DFT results

Q: What does HSE06 give for tetragonal YScAgCu(110) surface in P4mm, tetragonal (7.2 Å film)?
A: The density of states within about 0.2 eV of the Fermi energy is 0.648 states/eV per atom.

Task: estimate the r2SCAN result for tetragonal Ba8La(100) surface in I4/mmm, tetragonal (6.3 Å film).
Answer: density of states within about 0.2 eV of the Fermi energy 2.101 states/eV per atom

Q: What does r2SCAN give for a (10-10) film of Zr6PdSe2 (about 13 Å thick (on the ordered crystal's own axes), with Sn for the outermost Zr)?
A: The density of states within about 0.2 eV of the Fermi energy is 0.528 states/eV per atom.

Q: What does r2SCAN give for a (10-10)-oriented film of Ta2Nb (about 12 Å thick ({211} on the underlying cubic axes), with Cr for the outermost Ta)?
A: The density of states within about 0.2 eV of the Fermi energy is 1.073 states/eV per atom, the spin polarization near the Fermi level is 19.73 % and the maximum atom-resolved spin moment is 3.393 μ_B.